DFT results

Within r²SCAN+rVV10, ZnTe in No. 63 is found to have a mean Bader effective charge QB of Zn of 0.59 e and a mean Bader effective charge QB of Te of -0.59 e. Ni3SiB in C2/m was studied in r²SCAN, where its imaginary part of the dielectric constant due to interband transitions at 0.5 eV equals 30, its imaginary part of the dielectric constant due to interband transitions at 0.75 eV equals 32, its imaginary part of the dielectric constant due to interband transitions at 1 eV equals 34, its imaginary part of the dielectric constant due to interband transitions at 1.25 eV equals 36, its imaginary part of the dielectric constant due to interband transitions at 1.5 eV equals 29 and its imaginary part of the dielectric constant due to interband transitions at 2 eV equals 20. Within r²SCAN, KNa2NpO4 in Fmmm is found to have a CBM effective mass of 28.00 m₀. CaWO4 in Cmc21 was studied in r²SCAN, where its convex hull distance ΔE_hull equals 102 meV/atom, its E_coh per atom equals 6.34 eV/atom, its mass per unit volume equals 6.20 g/cm^3 and its formation energy with SOC equals -2.765 eV/atom. When CaWO4 (I41/a) is measured, the formation enthalpy is -2.837 eV/atom (298 K). When CaWO4 (scheelite, I41/a) is measured, the density is 6.1 g/cm³ (synthetic). Within r²SCAN, La2Pd3Ge2 in C2/m is found to have a worst-axis ρ0λ of 43.8 ×10⁻¹⁶ Ω m². Within r²SCAN, Cs₂Mg(SeO₃)₂ in No. 166 is found to have a mean Bader basin volume V_Bader of Cs of 31.5 Å³, a mean Bader basin volume V_Bader of Mg of 5.0 Å³, a mean Bader basin volume V_Bader of Se of 13.8 Å³ and a mean Bader basin volume V_Bader of O of 16.0 Å³. Within r²SCAN+rVV10, Rb₄BeSb₂ in No. 166 is found to have a volume of 44 Å³/atom. Within r²SCAN, RbAu(IO₃)₄ in No. 5 is found to have a density of states effective mass for electrons of 9.9 m₀, an effective density of states for electrons at T = 300 K of 7.9e+20 cm^-3, a splitting between the lowest and second-lowest conduction bands of 1.08 eV, an effective hole mass of 12 m₀, a hole density-of-states effective mass of 12 m₀ and a NV (300 K) of 1e+21 cm^-3.